How well do first-principles methods describe tetragonal PdO?

Thermal expansion at 300 K: calculated: r2SCAN 5.1 10⁻⁶/K; PET-OMAD-S (machine-learned potential) 5.683 10⁻⁶/K; PBEsol 5.219 10⁻⁶/K; PBEsol, quasi-harmonic to first order 5.9 10⁻⁶/K; PBE 6.61 10⁻⁶/K; PBEsol, fully quasi-harmonic 6 10⁻⁶/K | expt.: 6.7 10⁻⁶/K (tetragonal, along a, 293 to 1023 K)